r²SCAN run on Al2 Cu4 Mg3 in #12 finished: charge-current spin polarization P_j (majority spin positive) = 0.00 %, minimum plasma frequency over all directions = 4.60 eV, intraband plasma frequency maximised over crystal directions = 5.04 eV, resistivity–mean free path product = 16.8 10⁻¹⁶ Ω m², (ρλ)_min (best transport axis) = 16.0 10⁻¹⁶ Ω m², ρλ figure of merit along the least favorable axis = 17.8 10⁻¹⁶ Ω m²
r²SCAN run on Ni3 Y2 in #64 finished: charge-current spin polarization P_j (majority spin positive) = 0.00 %, minimum plasma frequency over all directions = 2.51 eV, intraband plasma frequency maximised over crystal directions = 2.80 eV, resistivity–mean free path product = 20.7 10⁻¹⁶ Ω m², (ρλ)_min (best transport axis) = 17.3 10⁻¹⁶ Ω m², ρλ figure of merit along the least favorable axis = 23.1 10⁻¹⁶ Ω m²
r2SCAN+rVV10 run on Sb1 Se4 Te1 in #10 finished: charge-current spin polarization P_j (majority spin positive) = 0.00 %, root-mean-square Fermi speed ⟨v_F²⟩^(1/2) = 4.34 10⁵ m/s, minimum plasma frequency over all directions = 2.45 eV, resistivity–mean free path product = 32.4 10⁻¹⁶ Ω m², (ρλ)_min (best transport axis) = 28.6 10⁻¹⁶ Ω m², ρλ figure of merit along the least favorable axis = 37.7 10⁻¹⁶ Ω m²
r²SCAN run on Mg2PdAg in P4/mmm finished: charge-current spin polarization P_j (majority spin positive) = 0.00 %, minimum plasma frequency over all directions = 8.00 eV, intraband plasma frequency maximised over crystal directions = 8.03 eV, resistivity–mean free path product = 8.9 10⁻¹⁶ Ω m², (ρλ)_min (best transport axis) = 8.7 10⁻¹⁶ Ω m², ρλ figure of merit along the least favorable axis = 9.3 10⁻¹⁶ Ω m²
r²SCAN run on In1 Sb2 Te4 in #166 finished: charge-current spin polarization P_j (majority spin positive) = 0.00 %, minimum plasma frequency over all directions = 3.39 eV, intraband plasma frequency maximised over crystal directions = 3.91 eV, resistivity–mean free path product = 22.0 10⁻¹⁶ Ω m², (ρλ)_min (best transport axis) = 19.0 10⁻¹⁶ Ω m², ρλ figure of merit along the least favorable axis = 23.9 10⁻¹⁶ Ω m²
r²SCAN run on Cu2 P1 Ti1 in #141 finished: charge-current spin polarization P_j (majority spin positive) = 0.00 %, minimum plasma frequency over all directions = 2.71 eV, intraband plasma frequency maximised over crystal directions = 3.31 eV, resistivity–mean free path product = 17.6 10⁻¹⁶ Ω m², (ρλ)_min (best transport axis) = 15.5 10⁻¹⁶ Ω m², ρλ figure of merit along the least favorable axis = 24.0 10⁻¹⁶ Ω m²
r2SCAN+rVV10 run on MgPdZn2 in Fm-3m finished: charge-current spin polarization P_j (majority spin positive) = 0.00 %, root-mean-square Fermi speed ⟨v_F²⟩^(1/2) = 12.45 10⁵ m/s, minimum plasma frequency over all directions = 8.59 eV, resistivity–mean free path product = 8.4 10⁻¹⁶ Ω m², (ρλ)_min (best transport axis) = 8.4 10⁻¹⁶ Ω m², ρλ figure of merit along the least favorable axis = 8.4 10⁻¹⁶ Ω m²
r²SCAN run on As1 Ga1 Ni6 in #123 finished: charge-current spin polarization P_j (majority spin positive) = 8 %, minimum plasma frequency over all directions = 1.96 eV, intraband plasma frequency maximised over crystal directions = 2.22 eV, resistivity–mean free path product = 22.5 10⁻¹⁶ Ω m², (ρλ)_min (best transport axis) = 21.0 10⁻¹⁶ Ω m², ρλ figure of merit along the least favorable axis = 26.1 10⁻¹⁶ Ω m²
r²SCAN run on Pt3Te2 in R32 finished: charge-current spin polarization P_j (majority spin positive) = 0.00 %, minimum plasma frequency over all directions = 3.71 eV, intraband plasma frequency maximised over crystal directions = 3.75 eV, resistivity–mean free path product = 22.7 10⁻¹⁶ Ω m², (ρλ)_min (best transport axis) = 22.2 10⁻¹⁶ Ω m², ρλ figure of merit along the least favorable axis = 23.9 10⁻¹⁶ Ω m²
r²SCAN run on D023 ZrAl3 in #139 finished: charge-current spin polarization P_j (majority spin positive) = 0.00 %, minimum plasma frequency over all directions = 3.52 eV, intraband plasma frequency maximised over crystal directions = 4.85 eV, resistivity–mean free path product = 19.3 10⁻¹⁶ Ω m², (ρλ)_min (best transport axis) = 16.3 10⁻¹⁶ Ω m², ρλ figure of merit along the least favorable axis = 30.9 10⁻¹⁶ Ω m²
r²SCAN run on In2 Pd1 Sr1 in #63 finished: charge-current spin polarization P_j (majority spin positive) = 0.00 %, minimum plasma frequency over all directions = 3.84 eV, intraband plasma frequency maximised over crystal directions = 4.74 eV, resistivity–mean free path product = 18.6 10⁻¹⁶ Ω m², (ρλ)_min (best transport axis) = 15.8 10⁻¹⁶ Ω m², ρλ figure of merit along the least favorable axis = 21.8 10⁻¹⁶ Ω m²
r²SCAN run on SrAlGe in P-6m2 finished: charge-current spin polarization P_j (majority spin positive) = 0.00 %, minimum plasma frequency over all directions = 3.40 eV, intraband plasma frequency maximised over crystal directions = 4.36 eV, resistivity–mean free path product = 19.6 10⁻¹⁶ Ω m², (ρλ)_min (best transport axis) = 17.3 10⁻¹⁶ Ω m², ρλ figure of merit along the least favorable axis = 26.6 10⁻¹⁶ Ω m²
r²SCAN run on CaAu4Al2 in I4/mmm finished: charge-current spin polarization P_j (majority spin positive) = 0.00 %, minimum plasma frequency over all directions = 4.97 eV, intraband plasma frequency maximised over crystal directions = 5.94 eV, resistivity–mean free path product = 14.3 10⁻¹⁶ Ω m², (ρλ)_min (best transport axis) = 12.8 10⁻¹⁶ Ω m², ρλ figure of merit along the least favorable axis = 18.7 10⁻¹⁶ Ω m²
r²SCAN run on Au1 Ca3 in #221 finished: charge-current spin polarization P_j (majority spin positive) = 0.00 %, minimum plasma frequency over all directions = 1.93 eV, intraband plasma frequency maximised over crystal directions = 1.93 eV, resistivity–mean free path product = 41.1 10⁻¹⁶ Ω m², (ρλ)_min (best transport axis) = 41.1 10⁻¹⁶ Ω m², ρλ figure of merit along the least favorable axis = 41.1 10⁻¹⁶ Ω m²
r²SCAN run on Ba2 In1 Na2 in #139 finished: charge-current spin polarization P_j (majority spin positive) = 0.00 %, minimum plasma frequency over all directions = 2.63 eV, intraband plasma frequency maximised over crystal directions = 3.69 eV, resistivity–mean free path product = 23.8 10⁻¹⁶ Ω m², (ρλ)_min (best transport axis) = 20.0 10⁻¹⁶ Ω m², ρλ figure of merit along the least favorable axis = 38.1 10⁻¹⁶ Ω m²
r²SCAN run on sigma-Ta2Al in #136 finished: charge-current spin polarization P_j (majority spin positive) = 0.00 %, minimum plasma frequency over all directions = 2.12 eV, intraband plasma frequency maximised over crystal directions = 2.58 eV, resistivity–mean free path product = 25.8 10⁻¹⁶ Ω m², (ρλ)_min (best transport axis) = 20.8 10⁻¹⁶ Ω m², ρλ figure of merit along the least favorable axis = 29.3 10⁻¹⁶ Ω m²